{"formula": "NdRh3Sb2", "sg": "C2/m", "xc": "r²SCAN", "crystallographic density Dx [g/cm^3]": 9.79, "decomposition energy (negative if stable) [meV atom⁻¹]": -17, "N(EF) [per eV per atom]": 0.32}
{"formula": "Hf4Zr2C5", "sg": "C2/m", "xc": "r²SCAN", "crystallographic density Dx [g/cm^3]": 10.41, "decomposition energy (negative if stable) [meV atom⁻¹]": 3, "E_coh [eV/atom]": 7.85, "N(EF) [per eV per atom]": 0.22}
{"formula": "Hg8Cd24AlTe32", "sg": "Cm", "case": "no spin", "xc": "r2SCAN+rVV10", "crystallographic density Dx [g/cm^3]": 6.23, "E_coh [eV/atom]": 2.27, "N(EF) [per eV per atom]": 0.102}
{"formula": "Bi12Ta3WO28", "sg": "P1", "xc": "r²SCAN", "crystallographic density Dx [g/cm^3]": 9.28, "decomposition energy (negative if stable) [meV atom⁻¹]": 40, "E_coh [eV/atom]": 4.98}